r2SCAN+rVV10 gives CsTa₅Te₁₀ [Amm2] a density of 6.63 g/cm³, an energy above competing phases of 42 meV/atom, a cohesive energy of 4.71 eV/atom and a states at Fermi level of 0.28 per eV per atom.

hybrid DFT (HSE06) gives PdS₂ [C2/c] a calculated least direct gap of 1.43 eV.